Calculated properties

AlPd2Ti2Sb (I-42d) | DFT-r2SCAN | computed Eg^dir 0.680 eV